[PBE0-D3(BJ)//ωB97X-D3(BJ)] the gas-phase ion-pair formation e⁻ + TiCp(OMe)3 → Ti(OMe)3⁺ + Cp⁻ + e⁻ (remark: not checked against measurements): thermodynamic threshold energy at 0 K = 7.79 eV